{"compound": "gaseous NI2", "system": "name: nitrogen diiodide", "method": "binary-encounter-Bethe (BEB) theory on Hartree-Fock orbitals with an ωB97M-V threshold", "remark": "not checked against measurements; its ionization threshold is unsure", "ionization rate constant Kiz for Maxwellian electrons at Te = 2 eV [m³/s]": 7.2e-16, "ionization rate constant Kiz for Maxwellian electrons at Te = 3 eV [m³/s]": 4.8e-15, "ionization rate constant Kiz for Maxwellian electrons at Te = 5 eV [m³/s]": 2.5e-14, "ionization rate constant Kiz for Maxwellian electrons at Te = 10 eV [m³/s]": 1.1e-13}
{"compound": "Si2H6 adsorbate on CoSi2(111), Si-terminated", "method": "optB88-vdW//rev-vdW-DF2", "remark": "the same calculation in rev-vdW-DF2 missed its lab check; an adsorbed state has a lower form, perhaps behind a barrier", "Ead (negative = bound) [eV]": -0.43, "formation energy (reference species: SiH4(g), H2(g)) [eV]": -0.29}